Task: estimate the PBEsol result for InAl3NAs3 (space group Cm).
Answer: ρ_calc 4.489 g cm⁻³, mean NN distance 2.164 Å, a 7.780 Å, length of lattice vector b 7.720 Å, c 6.560 Å and β (conventional cell) 125.3 °

Q: What does PBE+D3(BJ) give for HfSSe (space group P3m1)?
A: The formation enthalpy is -1.5 eV/atom.